Compound  Symmetry  Functional  Result
C<sub>10</sub>H<sub>16</sub>N<sub>2</sub>S<sub>4</sub>  P-1  HSE06  calculated band gap 4.02 eV
CoRu4Ir  Amm2  r²SCAN  largest spin moment within a sphere 1.73 μB